compound & symmetry & theory & position of the strongest infrared absorption band [cm⁻¹] & integrated IR intensity (strongest peak) [km/mol] & total infrared absorption intensity [km/mol] & highest polar LO phonon frequency [cm⁻¹] \\
\hline
PbGaO(BO$_3$) & Pnma, No. 62 & DFT-r2SCAN & 1235 & 1858 & 6104 & 1341 \\